First-principles data

Calculations on a neutral Co vacancy in Nb3Co [Pm-3n] (32-atom cell) with DFT (PBEsol) yield a DOS within ~0.4 eV of E_F of 1.102 states/eV per atom.
With r2SCAN meta-GGA, we obtain for a Co-on-Ni substitution (Co_Ni) in hexagonal nickel silicide Ni2Si3 [P63/mmc, No. 194] (substitution level 1/12) a DOS within ~0.4 eV of E_F of 0.278 states/eV per atom.
With DFT (PBEsol), we obtain for a Mg-on-Ag substitution (Mg_Ag) in triclinic intermetallic CaAu10Ag2 [P-1, No. 2] (substitution level 1/4) a DOS within ~0.4 eV of E_F of 0.272 states/eV per atom.
With DFT (PBEsol), we obtain for an As-on-Si substitution (As_Si) in orthorhombic hafnium tungsten silicide HfWSi [Pnma, No. 62] (substitution level 1/8) a DOS within ~0.4 eV of E_F of 0.436 states/eV per atom.
With DFT (PBEsol), we obtain for a neutral In vacancy (V_In) in tetragonal intermetallic Hf5In [P4/mmm, No. 123] (supercell of 24 atoms) a DOS within ~0.4 eV of E_F of 1.152 states/eV per atom.
With DFT-LDA, we obtain for monoclinic titanium vanadium boride TiVB2 [Pm, No. 6] a DOS within ~0.4 eV of E_F of 0.451 states/eV per atom.
Calculations on neutral antisite Cu on the Mg sublattice (Cu_Mg) in trigonal CuAgIrY3Mg3 [P3, No. 143] (supercell of 27 atoms) with DFT (PBEsol) yield a DOS within ~0.4 eV of E_F of 0.739 states/eV per atom.
With r2SCAN+rVV10, we obtain for neutral antisite In on the Ca sublattice (In_Ca) in hexagonal intermetallic Ca3CoIn3Sn2 [P-62m, No. 189] (supercell of 27 atoms) a DOS within ~0.4 eV of E_F of 0.321 states/eV per atom.
With HSE06 hybrid DFT, we obtain for a Si-on-As substitution (Si_As) (next to 6 Hf) in trigonal ordered Hf1.5Zr0.5BiAs [P3m1, No. 156] (substitution level 1/8) a DOS within ~0.4 eV of E_F of 0.283 states/eV per atom.
With rev-vdW-DF2, we obtain for Ca substituting for Mo in cubic perovskite BaMoO3 [Pm-3m] (1 in 8) a DOS within ~0.4 eV of E_F of 0.364 states/eV per atom.
With HISS, we obtain for hexagonal intermetallic Pt2Sn3 [P63/mmc, No. 194] a DOS within ~0.4 eV of E_F of 0.239 states/eV per atom.
With HSE06 hybrid DFT, we obtain for a neutral Ca vacancy (V_Ca) in tetragonal calcium copper phosphide CaCu2P2 [I4/mmm, No. 139] (supercell of 25 atoms) a DOS within ~0.4 eV of E_F of 0.133 states/eV per atom.
Calculations on Sn substituting for Sb in Sr2Rh5Sb4 [Fmmm] (1 in 12) with DFT-LDA yield a DOS within ~0.4 eV of E_F of 0.562 states/eV per atom.
Calculations on a Si-on-C substitution (Si_C) (next to 3 Ta and 3 Zr) in monoclinic zirconium tantalum tungsten carbide Zr2Ta2WC5 [C2/m, No. 12] (substitution level 1/15) with r2SCAN meta-GGA yield a DOS within ~0.4 eV of E_F of 0.260 states/eV per atom.
With r2SCAN meta-GGA, we obtain for a neutral As vacancy (V_As) in cubic barium arsenide Ba2As [Fm-3m, No. 225] (supercell of 24 atoms) a DOS within ~0.4 eV of E_F of 0.775 states/eV per atom.
Calculations on monoclinic ordered PdGe0.25Si0.75 [Pm, No. 6] with r2SCAN+rVV10 yield a DOS within ~0.4 eV of E_F of 0.263 states/eV per atom.
With r2SCAN+rVV10+SOC, we obtain for orthorhombic ReWSSe3 [Pmn21, No. 31] a DOS within ~0.4 eV of E_F of 0.446 states/eV per atom.
With HSE06 hybrid DFT, we obtain for tetragonal intermetallic LaCoIn5 [P4/mmm, No. 123] a DOS within ~0.4 eV of E_F of 0.345 states/eV per atom.
With r2SCAN meta-GGA, we obtain for Au substituting for Mg (site 2 of 5) in Mg15Mn [P-6m2] (1 in 30) a DOS within ~0.4 eV of E_F of 0.391 states/eV per atom, a spin polarization around the Fermi energy of -10.81 % and a largest atomic spin magnetic moment of 4.372 μB.
Calculations on Y incorporated on the Ra sublattice in PtSrRa<sub>2</sub>O<sub>6</sub> [Fm-3m] (1 out of 8) with r2SCAN+SOC yield a DOS within ~0.4 eV of E_F of 0.527 states/eV per atom.
With DFT (PBEsol), we obtain for a Ti-on-Nb substitution (Ti_Nb) (12-fold site) in monoclinic niobium boride Nb2B3 [C2/c, No. 15] (substitution level 1/20) a DOS within ~0.4 eV of E_F of 0.280 states/eV per atom.
Calculations on a Zn-on-Ga substitution (Zn_Ga) (7-fold site) in triclinic intermetallic Ca3Ni3Ga8 [P-1, No. 2] (substitution level 1/16) with DFT (PBEsol) yield a DOS within ~0.4 eV of E_F of 0.370 states/eV per atom.
Calculations on orthorhombic tantalum niobium germanide TaNb2Ge6 [C222, No. 21] with r2SCAN+SOC yield a DOS within ~0.4 eV of E_F of 0.323 states/eV per atom.
With SG4, we obtain for NbNi2Al [P4/mmm] a DOS within ~0.4 eV of E_F of 0.684 states/eV per atom.